SiO2 on Si0.75Ge0.25(110) strained to Si, Si dangling bond (backed by three Si, a centre of the Pb family) near the interface, 0.9 Å into the Si0.75Ge0.25 from interface 1, total charge 0, reaction: Si-H → bare Si + H in a nearby bond by HSE06 + transition-state theory with a kT/h prefactor (remark: one path at one site in one model; this method missed its lab check) → log10 of the ZPE-corrected forward rate constant in s⁻¹ at 125 °C -20.2, log10 of the ZPE-corrected forward rate constant in s⁻¹ at 400 °C -6.4, log10 of the ZPE-corrected reverse rate constant in s⁻¹ at 125 °C 3.3, log10 of the ZPE-corrected reverse rate constant in s⁻¹ at 400 °C 7.4
an In dangling bond (backed by two As and one O) near the interface of HfO2 on In-terminated InAs(001), 0.3 Å into the InAs from interface 1, the upper cation-terminated (001) face of InAs against HfO2, total charge 0, reaction: among the atoms of In• + HF, a step that breaks As-In and F-H and forms As-H by r²SCAN + transition-state theory with a kT/h prefactor (remark: one path at one site in one model; a more direct path may be much lower; not checked against measurements) → log10 of the ZPE-corrected forward rate constant in s⁻¹ at 125 °C 9.7, log10 of the ZPE-corrected forward rate constant in s⁻¹ at 400 °C 11.2, log10 of the ZPE-corrected reverse rate constant in s⁻¹ at 125 °C 3.9, log10 of the ZPE-corrected reverse rate constant in s⁻¹ at 400 °C 7.8